DFT results

Compound & System & Functional & Remark & Segregation energy from a substitutional site in bulk RuAl (negative if bound) (most stable site) [eV] \\
\hline
tungsten atom replacing aluminum at the Σ3 [1-10](112) symmetric tilt grain boundary in RuAl of CsCl type & area per solute atom of 0.87 nm² & r2SCAN meta-GGA & not checked against measurements; the host has moments that may be an artifact & -0.26 \\